According to r²SCAN, the (111) surface of In (Im-3m) (15.1 Å film) (remark: doubtful) has a N(E) within ~0.2 eV of EF of 0.319 states/eV per atom.